Computed values

r2SCAN meta-GGA predicts that the C-Sn pair (C(i)–Sn(C)) in diamond (C) (Cs geometry, charge q = -1) (remark: the defect has a further local mode, which wasn't calculated) has an average distance between the defect C atom and 2 neighboring C atoms of 1.347 Å and a total spin magnetic moment of 1 μ_B.